Simulation summary

At the ωB97M-V//ωB97X-D3(BJ) level, the complexed product pair [MoH(O)₂Br···SiBr(NH₂)₃] from the reaction of MoO₂Br₂ with SiH(NH₂)₃ in the gas phase (singlet; second reactant: a molecular model of a hydride on nitride; surface modeled: silicon nitride) (remark: not checked against measurements) shows a H_rel (298 K, separated reactants as zero) of -91.4 kJ mol⁻¹.
According to HSE06-D3(BJ)//r2SCAN+rVV10, the reaction Zr(hfac)4* → Zr vacancy + Zr(hfac)4(g) at a top Zr atom (originally bonded to already come out onto the surface, 6.4 Å from its site, and has 6 F) on fluorine-terminated m-ZrO₂(1̄11) with a F surface density of 18.0 nm⁻² (in a rebuilt form of the surface, 1.33 nm² cell) (remark: not checked against measurements; crowded by its periodic images; the surface has many rebuilt forms, and lower ones may exist; the surface is metastable, as it has a lower form) has a desorption energy (E_des) of the etch product of 1.83 eV.
According to r2SCAN+rVV10, acetic acid adsorbed on chlorinated monoclinic HfO2(-111), with 2.3 terminal Cl and 6.9 bridging Cl per nm² (coverage 0.76 per nm², intact) has a shortest adsorbate–surface O–Hf distance of 2.24 Å, a shortest O-H···Cl hydrogen bond length, from adsorbate H to acceptor Cl of 2.08 Å, a largest change in C-O bond length on adsorption of -0.053 Å, a largest change in O-H bond length on adsorption of 0.028 Å and a largest change in C–C bond distance upon adsorption of -0.011 Å.
At the rev-vdW-DF2 level, the cyclo[CH₂CH₂CH₂CHCHCH] surface species on iridium (111) shows a shortest C-Ir distance (adsorbate C, surface Ir) of 2.16 Å and a longest C-C bond length in the adsorbate of 1.52 Å.
According to B2GP-PLYP-D3(BJ)//ωB97X-D3(BJ), gaseous AlH(SiMe3) (name: hydrido(trimethylsilyl)aluminium) (remark: not checked against measurements) has a first vertical ionization energy of 6.75 eV, an adiabatic IP of 5.97 eV, a vertical EA of 0.62 eV, an adiabatic EA of 1.11 eV and a vertical photodetachment energy of the anion of 1.52 eV.
According to a collision-limit estimate on ωB97M(2)//PBE0-D3(BJ), the gas-phase reaction TaF4(NMe2) → TaF3(NMe2) + F (remark: not checked against measurements) has a log10 of the upper limit to the high-pressure-limit rate constant (s⁻¹) at 200 °C of -47.5, a log10 of the upper limit to the high-pressure-limit rate constant (s⁻¹) at 300 °C of -36.2 and a log10 of the upper limit to the high-pressure-limit rate constant (s⁻¹) at 400 °C of -28.2.
According to PBEsol + Landauer transport, Co_Al substitution at the Σ3 (111)[11̄0] STGB in CsCl-type NiAl (7.04 solute atoms per nm²) (remark: the same calculation in r2SCAN missed its lab check on pure metals' clean boundaries; the functionals differ widely on the added resistance; what a magnetic solute adds depends strongly on the functional; may not be converged) has a solute contribution to the specific grain boundary resistance of 0.797 fΩ m², an area-normalized resistance of 1.48 fΩ m², an average reflection probability R of 61.5 % and a conductance per area from the Landauer formula of 0.4169 ×10¹⁵ S/m².
At the rev-vdW-DF2//r2SCAN+rVV10 level, benzotriazole adsorbed on bare Cu(111) slab (0.88 nm² cell) (remark: this method missed its lab check on desorption) shows an adsorption energy for molecular (undissociated) adsorption, negative if favourable of -0.79 eV.
At the DFT-LDA level, O-deficient, Y-doped monoclinic Hf₀.₅Zr₀.₅O₂ (P21/c), 6.25% of cation sites holding Y and 1.56% of O sites empty for charge neutrality (clamped to the polar phase's (001) plane at +2% biaxial strain, in its own lowest orientation, one quasi-random Hf15Zr15Y2O63 cell) (remark: not checked against measurements) shows a shortest lattice parameter of the pseudocubic cell of 5.112 Å, an intermediate pseudocubic lattice parameter of 5.118 Å and a length of the longest pseudocubic cell edge of 5.311 Å.
According to PBE0-D3(BJ)//ωB97X-D3(BJ), the electron-induced heterolytic cleavage Ru(O)H₂ → Ru(O)H⁺ + H⁻ in the gas phase (remark: not checked against measurements; a ground state's spin is unsure) has a thermochemical threshold at 0 K of 11.25 eV.
At the transition-state theory on optB88-vdW//r2SCAN+rVV10 level, isopropoxodimethylaluminium adsorbed on a full inhibitor layer of bis(dimethylamino)dimethylsilane (bound by SiMe2(NMe2)2 + H* → SiC4H12N* + C2H7N; 2.1 per nm²) on amorphous SiO₂ surface with an OH density of 4.1 nm⁻² (1.45 nm² cell, gas at 10 Pa) (remark: not checked against measurements; one patch of a glass that a learned potential made; the slab has a lower form; with estimated vibrations) shows a log10 of the equilibrium site occupancy (fraction of sites) by the intact molecule at 250 °C, neglecting reactions of -3.1.
According to r2SCAN meta-GGA, O_i in a-In-Ga-Zn-O (In:Ga:Zn = 2:1:1) (at a site where it rests at charge 0 as a peroxide ion, with O bonded to In at 2.19 Å, In at 2.19 Å, and O bonded to Zn at 1.94 Å, Zn at 2.04 Å) (remark: a learned potential made the glass; not checked against measurements, and a related check on crystals missed; a single hole may be bound too weakly; one site in one model) has a (0/-1) thermodynamic transition level below the conduction band edge of 0.78 eV, a (-1/-2) thermodynamic transition level below the conduction band edge of 0.81 eV, a (0/-1) thermodynamic transition level above the valence band edge of 0.46 eV and a (-1/-2) thermodynamic transition level above the valence band edge of 0.43 eV.